First-principles data

We ran r²SCAN on Zn4GeSiO8 (I-4) and found that its electron effective mass m* is 0.32 m_e.